At the DFT-r2SCAN level, Mg₃Ti₂Al₁₈ (Fd3̄m, #227) shows a max. phonon frequency of 448 cm^-1, an average phonon frequency ⟨ω⟩ of 233 cm^-1, a Debye temperature from the mean lattice vibrational frequency of 447 K, a largest phonon band gap of 0 cm^-1, a zero-point energy (ZPE) of 43.4 meV/atom and a specific heat cv at 298 K of 0.782 kJ/(kg K).
According to r2SCAN+U, tavorite-type LiNi(SO₄)F has a max. phonon frequency of 1240 cm^-1, an ωLO,max at Γ of 1238 cm^-1, an average phonon frequency ⟨ω⟩ of 459 cm^-1, a Debye temperature from the mean lattice vibrational frequency of 881 K, a largest phonon band gap of 335 cm^-1 and a zero-point energy (ZPE) of 85.4 meV/atom.
At the DFT-r2SCAN level, LiCaAlF₆ (LiCAF) shows a max. phonon frequency of 716 cm^-1, an ωLO,max at Γ of 716 cm^-1, an average phonon frequency ⟨ω⟩ of 329 cm^-1, a Debye temperature from the mean lattice vibrational frequency of 632 K, a largest phonon band gap of 54 cm^-1 and a zero-point energy (ZPE) of 61.2 meV/atom.
According to r2SCAN+rVV10, CsGdS₂ (R3̄m, #166) has a max. phonon frequency of 284 cm^-1, an ωLO,max at Γ of 280 cm^-1, an average phonon frequency ⟨ω⟩ of 149 cm^-1, a Debye temperature from the mean lattice vibrational frequency of 285 K, a largest phonon band gap of 30 cm^-1 and a zero-point energy (ZPE) of 27.7 meV/atom.
According to DFT-r2SCAN, Y₂BiRuO₈ (Cmmm, #65) (remark: has imaginary modes; may be too low, without LO-TO splitting) has a max. phonon frequency of 745 cm^-1.
At the r2SCAN+rVV10 level, C₃F₄ (Pbcn, #60) shows a max. phonon frequency of 1998 cm^-1, an ωLO,max at Γ of 1998 cm^-1, an average phonon frequency ⟨ω⟩ of 580 cm^-1, a Debye temperature from the mean lattice vibrational frequency of 1112 K, a largest phonon band gap of 598 cm^-1 and a zero-point energy (ZPE) of 107.8 meV/atom.
According to r2SCAN+rVV10, TeOF₂ (P2₁, #4) has a max. phonon frequency of 821 cm^-1, an ωLO,max at Γ of 819 cm^-1, an average phonon frequency ⟨ω⟩ of 297 cm^-1, a Debye temperature from the mean lattice vibrational frequency of 570 K, a largest phonon band gap of 79 cm^-1 and a zero-point energy (ZPE) of 55.2 meV/atom.
At the DFT-r2SCAN level, NaPr₂(SO₄)₂F₃ (C2/c, #15) shows a max. phonon frequency of 1240 cm^-1, an ωLO,max at Γ of 1240 cm^-1, an average phonon frequency ⟨ω⟩ of 423 cm^-1, a Debye temperature from the mean lattice vibrational frequency of 811 K, a largest phonon band gap of 345 cm^-1 and a zero-point energy (ZPE) of 78.6 meV/atom.
According to r2SCAN+rVV10, Cs₂Mn₃Se₄ (Ibam, #72) has a max. phonon frequency of 258 cm^-1, an ωLO,max at Γ of 258 cm^-1, an average phonon frequency ⟨ω⟩ of 128 cm^-1, a Debye temperature from the mean lattice vibrational frequency of 245 K, a largest phonon band gap of 0 cm^-1 and a zero-point energy (ZPE) of 23.8 meV/atom.
At the r2SCAN+rVV10 level, CsLuS₂ (R3̄m, #166) shows a max. phonon frequency of 297 cm^-1, an ωLO,max at Γ of 297 cm^-1, an average phonon frequency ⟨ω⟩ of 156 cm^-1, a Debye temperature from the mean lattice vibrational frequency of 300 K, a largest phonon band gap of 41 cm^-1 and a zero-point energy (ZPE) of 29.1 meV/atom.
At the DFT-r2SCAN level, double perovskite Sr₂ErRuO₆ shows a max. phonon frequency of 771 cm^-1, an average phonon frequency ⟨ω⟩ of 305 cm^-1, a Debye temperature from the mean lattice vibrational frequency of 585 K, a largest phonon band gap of 107 cm^-1, a zero-point energy (ZPE) of 56.8 meV/atom and a specific heat cv at 298 K of 0.376 kJ/(kg K).
According to DFT-r2SCAN, Rh₂Si (Pnma, #62) has a max. phonon frequency of 383 cm^-1, an average phonon frequency ⟨ω⟩ of 213 cm^-1, a Debye temperature from the mean lattice vibrational frequency of 408 K, a largest phonon band gap of 22 cm^-1, a zero-point energy (ZPE) of 39.6 meV/atom and a specific heat cv at 298 K of 0.290 kJ/(kg K).
At the DFT-r2SCAN level, Ag2PSe4 (Cmcm) shows a max. phonon frequency of 458 cm^-1, an average phonon frequency ⟨ω⟩ of 138 cm^-1, a Debye temperature from the mean lattice vibrational frequency of 264 K, a largest phonon band gap of 92 cm^-1, a zero-point energy (ZPE) of 25.6 meV/atom and a specific heat cv at 298 K of 0.293 kJ/(kg K).
According to DFT-r2SCAN, Zr₅CuSn₃ (P6₃/mcm, #193) has a max. phonon frequency of 248 cm^-1, an average phonon frequency ⟨ω⟩ of 141 cm^-1, a Debye temperature from the mean lattice vibrational frequency of 271 K, a largest phonon band gap of 0 cm^-1, a zero-point energy (ZPE) of 26.3 meV/atom and a specific heat cv at 298 K of 0.246 kJ/(kg K).
According to DFT-r2SCAN, Sr2Cu2HfS5 (C2/m) has a max. phonon frequency of 343 cm^-1, an ωLO,max at Γ of 341 cm^-1, an average phonon frequency ⟨ω⟩ of 177 cm^-1, a Debye temperature from the mean lattice vibrational frequency of 340 K, a largest phonon band gap of 0 cm^-1 and a zero-point energy (ZPE) of 33.0 meV/atom.
According to r2SCAN+rVV10, TiP2Se6 (R3) has a max. phonon frequency of 516 cm^-1, an average phonon frequency ⟨ω⟩ of 200 cm^-1, a Debye temperature from the mean lattice vibrational frequency of 384 K, a largest phonon band gap of 86 cm^-1, a zero-point energy (ZPE) of 37.2 meV/atom and a specific heat cv at 298 K of 0.347 kJ/(kg K).
At the r2SCAN+rVV10 level, K3CuS2 (R-3c) shows a max. phonon frequency of 432 cm^-1, an ωLO,max at Γ of 432 cm^-1, an average phonon frequency ⟨ω⟩ of 147 cm^-1, a Debye temperature from the mean lattice vibrational frequency of 282 K, a largest phonon band gap of 119 cm^-1 and a zero-point energy (ZPE) of 27.3 meV/atom.
At the r2SCAN+rVV10 level, stannite Cu₂ZnSiTe₄ (I4̄2m, #121) shows a max. phonon frequency of 358 cm^-1, an ωLO,max at Γ of 358 cm^-1, an average phonon frequency ⟨ω⟩ of 149 cm^-1, a Debye temperature from the mean lattice vibrational frequency of 286 K, a largest phonon band gap of 135 cm^-1 and a zero-point energy (ZPE) of 27.7 meV/atom.
At the r2SCAN+rVV10 level, CaBi₂S₄ (Pnma, #62) shows a max. phonon frequency of 303 cm^-1, an ωLO,max at Γ of 303 cm^-1, an average phonon frequency ⟨ω⟩ of 159 cm^-1, a Debye temperature from the mean lattice vibrational frequency of 305 K, a largest phonon band gap of 0 cm^-1 and a zero-point energy (ZPE) of 29.6 meV/atom.
According to DFT-r2SCAN, BeSiAsP (Cc, #9) has a max. phonon frequency of 596 cm^-1, an ωLO,max at Γ of 596 cm^-1, an average phonon frequency ⟨ω⟩ of 342 cm^-1, a Debye temperature from the mean lattice vibrational frequency of 656 K, a largest phonon band gap of 66 cm^-1 and a zero-point energy (ZPE) of 63.6 meV/atom.
At the r2SCAN+U level, LiMnVO₄ (Cmcm, #63) shows a max. phonon frequency of 925 cm^-1, an ωLO,max at Γ of 925 cm^-1, an average phonon frequency ⟨ω⟩ of 381 cm^-1, a Debye temperature from the mean lattice vibrational frequency of 731 K, a largest phonon band gap of 188 cm^-1 and a zero-point energy (ZPE) of 70.9 meV/atom.
At the DFT-r2SCAN level, Cu2MgSnSe4 (I-4) (remark: may be too low, without LO-TO splitting) shows a max. phonon frequency of 294 cm^-1.
At the DFT-r2SCAN level, Hf₂ZrNi₄Sb₄ (I4̄2m, #121) shows a max. phonon frequency of 258 cm^-1, an ωLO,max at Γ of 258 cm^-1, an average phonon frequency ⟨ω⟩ of 167 cm^-1, a Debye temperature from the mean lattice vibrational frequency of 321 K, a largest phonon band gap of 0 cm^-1 and a zero-point energy (ZPE) of 31.1 meV/atom.
According to DFT-r2SCAN, RbCuGaF₆ (C2, #5) has a max. phonon frequency of 561 cm^-1, an ωLO,max at Γ of 561 cm^-1, an average phonon frequency ⟨ω⟩ of 258 cm^-1, a Debye temperature from the mean lattice vibrational frequency of 495 K, a largest phonon band gap of 20 cm^-1 and a zero-point energy (ZPE) of 47.9 meV/atom.
At the r2SCAN+rVV10 level, PdS₂O₆F₂ (P3̄, #147) shows a max. phonon frequency of 1312 cm^-1, an ωLO,max at Γ of 1312 cm^-1, an average phonon frequency ⟨ω⟩ of 484 cm^-1, a Debye temperature from the mean lattice vibrational frequency of 928 K, a largest phonon band gap of 209 cm^-1 and a zero-point energy (ZPE) of 90.0 meV/atom.
At the DFT-r2SCAN level, V3Te (Pm-3n) shows a max. phonon frequency of 300 cm^-1, an average phonon frequency ⟨ω⟩ of 220 cm^-1, a Debye temperature from the mean lattice vibrational frequency of 422 K, a largest phonon band gap of 17 cm^-1, a zero-point energy (ZPE) of 40.9 meV/atom and a specific heat cv at 298 K of 0.322 kJ/(kg K).
At the r2SCAN+rVV10 level, Y₂SeS₂ (Immm, #71) shows a max. phonon frequency of 372 cm^-1, an ωLO,max at Γ of 372 cm^-1, an average phonon frequency ⟨ω⟩ of 180 cm^-1, a Debye temperature from the mean lattice vibrational frequency of 345 K, a largest phonon band gap of 0 cm^-1 and a zero-point energy (ZPE) of 33.4 meV/atom.
According to DFT-r2SCAN, YMoN3 (P21/m) has a max. phonon frequency of 1000 cm^-1, an ωLO,max at Γ of 998 cm^-1, an average phonon frequency ⟨ω⟩ of 394 cm^-1, a Debye temperature from the mean lattice vibrational frequency of 756 K, a largest phonon band gap of 22 cm^-1 and a zero-point energy (ZPE) of 73.3 meV/atom.
According to DFT-r2SCAN, Ag₃P₁₁ (Cm, #8) has a max. phonon frequency of 485 cm^-1, an average phonon frequency ⟨ω⟩ of 256 cm^-1, a Debye temperature from the mean lattice vibrational frequency of 492 K, a largest phonon band gap of 31 cm^-1, a zero-point energy (ZPE) of 47.7 meV/atom and a specific heat cv at 298 K of 0.451 kJ/(kg K).
According to DFT-r2SCAN, ordered Mg₀.₇₅Zn₀.₂₅O (P4̄3m, #215) has a max. phonon frequency of 690 cm^-1, an ωLO,max at Γ of 690 cm^-1, an average phonon frequency ⟨ω⟩ of 385 cm^-1, a Debye temperature from the mean lattice vibrational frequency of 739 K, a largest phonon band gap of 0 cm^-1 and a zero-point energy (ZPE) of 71.7 meV/atom.
At the r2SCAN+rVV10 level, Ca₃BiTe (Cmce, #64) shows a max. phonon frequency of 234 cm^-1, an average phonon frequency ⟨ω⟩ of 122 cm^-1, a Debye temperature from the mean lattice vibrational frequency of 235 K, a largest phonon band gap of 11 cm^-1, a zero-point energy (ZPE) of 22.7 meV/atom and a specific heat cv at 298 K of 0.264 kJ/(kg K).
In the lab, FeS2 (Pa-3) shows a Debye temperature of 637 K (calorimetric, from liquid-helium-range heat capacity). According to DFT-r2SCAN, marcasite FeS2 (Pnnm) has a max. phonon frequency of 460 cm^-1, an average phonon frequency ⟨ω⟩ of 324 cm^-1, a Debye temperature from the mean lattice vibrational frequency of 622 K, a largest phonon band gap of 0 cm^-1, a zero-point energy (ZPE) of 60.3 meV/atom and a specific heat cv at 298 K of 0.507 kJ/(kg K).